Q: What does DFT (PBEsol) give for Ga₃In₃AsSb₅ (Cm) (remark: doubtful: it includes the strain energy of another functional's geometry)?
A: The energy of mixing from Ga6AsSb5 and In6AsSb5 in the Cm structure is 9.175 meV/atom.

Q: What does r2SCAN meta-GGA give for GaIn₅AsSb₅ (Cm)?
A: The energy of mixing from Ga6AsSb5 and In6AsSb5 in the Cm structure is 20.35 meV/atom.